formula; space group; functional; Ni 3d PDOS at EF (states/eV/Ni atom); Ir 5d PDOS at EF (states/eV/Ir atom)
orthorhombic Ni13Ir3 intermetallic; Amm2; r2SCAN meta-GGA; 1.13; 0.99